{"compound": "MgOY3", "space_group": "R-3m", "system": "Pb(Mg) defect, 1 out of 7", "method": "HSE", "substitution energy [eV]": -1.32}
{"compound": "molybdenum digermanide(0001) surface", "space_group": "P6222", "system": "9.0 Å thick", "method": "MACE-MPA-0 (machine-learned potential)", "surface energy [J/m²]": 1.12}
{"compound": "Mo2ReTi5", "space_group": "Pmm2", "method": "BLYP", "remark": "doubtful: it includes the strain energy of another functional's geometry", "energy of mixing from Ti5Mo3 and Ti5Re3 in the Pmm2 structure [meV/atom]": -0.919}
{"compound": "Mo3S6Se2V", "space_group": "P-6m2", "system": "Sb(Mo) defect (site 2 of 2), 1 out of 9", "method": "r2SCAN+rVV10", "remark": "doubtful: the moment doesn't fit the electron count, so bands are partly filled on this k-mesh", "net spin moment of the cell [μB]": 2.994, "largest spin moment on one atom [μB]": 1.060}
{"compound": "BaCa2LaNi", "space_group": "P4/mmm", "system": "neutral V(Ba) defect, 30-atom cell, chemical potentials of the pure elements", "method": "r²SCAN", "formation energy [eV]": 0.97}
{"compound": "ordered Ba0.2Ca0.8Te0.2Se0.8", "space_group": "C2/m", "method": "HSE", "volume [Å³ per atom]": 29.4}
{"compound": "CaGeSr(110) surface", "space_group": "F-43m", "system": "5.2 Å thick", "method": "GGA-PBEsol", "surface energy [J/m²]": 0.59}
{"compound": "InPt4(100) surface", "space_group": "I4/m", "system": "9.4 Å thick", "method": "HISS", "calculated band gap [eV]": 0.00}
{"compound": "AsCoO6Sr", "space_group": "P312", "method": "PET-OMat-S+D3(BJ) (machine-learned potential)", "elastic constant C44 [GPa]": 44.84, "Poisson's ratio (Hill average)": 0.324, "longitudinal speed of sound in a polycrystal [km/s]": 5.879, "transverse speed of sound in a polycrystal [km/s]": 2.998, "elastic Debye temperature [K]": 430.6}
{"compound": "hexagonal palladium monotelluride(11-20) surface", "system": "6.2 Å thick", "method": "PET-OMAD-S (machine-learned potential)", "surface energy [J/m²]": 0.61}
{"compound": "Al4Ni2TiZn", "space_group": "I4/mmm", "system": "Mo(Ti) defect, 1 out of 4", "method": "GGA-PBEsol", "remark": "doubtful: it relaxed to a cell whose proportions differ from the given one's by over 8%", "substitution energy [eV]": 0.38}
{"compound": "calcium metavanadate", "space_group": "C2/m", "method": "HSE", "calculated widest gap near the Fermi level [eV]": 4.462, "calculated gap between filled and empty levels [eV]": 4.462}